Computed values

At the HSE06+D3 level, Hf4S9SeZr (space group P3m1) shows a theoretical energy gap of 1.17 eV.
At the LDA level, α-O (space group C2/m) (at 3 GPa) shows a net magnetization of 1.00 μB/atom.
At the BLYP level, Ag2GeNiSe4 (space group I-4) (treated as non-magnetic) shows an electronic density of states near the Fermi level (within about 0.4 eV) of 0.634 states/eV per atom.
According to r2SCAN, nickel oxide (NiO) (space group R-3m) (under uniaxial strain of +1.5% in the [1-100] direction) has a net magnetization of 0.00 μB/atom.
According to r²SCAN+rVV10, GeTeZn (space group P3m1) (cell parameters taken from HgGeTe) has an elastic constant C11 of 21.92 GPa, an elastic constant C12 of -14.62 GPa, an elastic constant C13 of -19.52 GPa, an elastic constant C33 of -6.12 GPa and an elastic constant C44 of -12.11 GPa.
According to Stillinger-Weber (force field), Hg6S5Se (space group P31m) (remark: without LO-TO splitting) has a highest optical phonon frequency at Γ of 347 cm⁻¹.
At the r²SCAN+rVV10 level, the Pt-Ni-Cu compound PtNi3Cu2 (space group P-3m1) shows a cell volume per atom of 11.6 Å³/atom.
At the rev-vdW-DF2 level, Cu2VSeO3 (space group Cm) shows a cell volume per atom of 15.1 Å³/atom.
At the HSE06 level, Au3Ag4Zn2In3 (space group P3m1) shows a formation energy of 0.00 eV atom⁻¹.
According to BEEF-vdW, Ba2Br2S (space group R-3m) (cell parameters taken from Pb2SBr2) has a G_Hill of 10.63 GPa, an E_Hill of 28.81 GPa, an elastic constant C11 of 54.26 GPa, an elastic constant C12 of 25.43 GPa and an elastic constant C13 of 24.71 GPa.
According to PBEsol, CoP4Rh3Sb4 (space group P1) has a cell volume per atom of 17.6 Å³/atom.
According to r2SCAN, the Ti-Au compound TiAu3 (space group Pm-3m) has a theoretical energy gap of 0.00 eV.
According to HSE06, CS2Sc4Se (space group Cmme) has a theoretical energy gap of 0.00 eV.
At the SCAN+rVV10 level, the Mo-Cu compound Mo3Cu (space group Pm-3n) shows an electronic density of states near the Fermi level (within about 0.2 eV) of 0.766 states/eV per atom.
At the r2SCAN level, BGeMn (space group P2_1/m) (cell parameters taken from MnBSi) shows a mean nearest-neighbour (NN) spacing of 1.977 Å and an average distance from the Ge site to its first coordination shell of 2.091 Å.
At the r2SCAN level, uranium antimonide (USb2) (space group P4/nmm) (under uniaxial strain of +1.5% in the [100] direction) shows a net magnetization of 0.00 μB/atom.